Crystal & Space group & Case & Method & Remark & Frequency of the lowest Γ-point optical mode (negative values denote imaginary frequencies) [1/cm] \\
\hline
wurtzite InN & #186 & -0.75% biaxial strain in the (10-10) plane & GFN1-xTB (tight binding) & - & 67.20 \\
Ge₃Si₂Sn & #119 & +0.75% biaxial strain in the (001) plane & GGA-PBEsol & - & 61.16 \\
HfS₂Se₂Sn & #156 & at 1 GPa & optB88-vdW & - & 30.45 \\
antiferrodistortive O₃SrTi & - & -1% uniaxial strain along [001] & rigid-ion Morse (force field) & doubtful: the result may have an error that comes from the set-up or the analysis & 170.2 \\
ordered Ge₀.₆₂₅Si₀.₃₇₅ & #156 & -3.6% uniaxial strain along [0001] & GGA-PBEsol & - & 46.20 \\
HgMg₂Se₄Zn & #99 & - & r²SCAN & - & -57.57 \\
Ga5Al2SbAs6 & R3m & - & SevenNet-0 (machine-learned potential) & - & 25.81 \\
AgAlCaLi & #216 & - & PET-OMAD-S (machine-learned potential) & - & 109.0 \\
wurtzite InSb & - & - & LDA & - & 29.93 \\
CoNiSi2 & P4/mmm & -1.2% biaxial strain in the (100) plane & PET-OMat-S (machine-learned potential) & - & 107.7 \\
AlGaIn₂Sb₄ & #8 & - & GGA-PBEsol & - & 34.36 \\
HfO₈SiZr₂ & #12 & - & SevenNet-0+D3(BJ) (machine-learned potential) & - & 66.83 \\
CrB-type CaSi & - & - & SevenNet-0 (machine-learned potential) & - & 117.2 \\
Ba₂HfO₆Pb & #123 & +3% biaxial strain in the (001) plane & PET-MAD-S 1.6+D3(BJ) (machine-learned potential) & - & 36.16 \\
ordered AlAs₀.₅Sb₀.₅ & #156 & - & PET-OMat-S (machine-learned potential) & - & 59.53 \\
Ru4GeSi3 & R3 & - & PET-OMAD-S+D3(BJ) (machine-learned potential) & - & 132.4 \\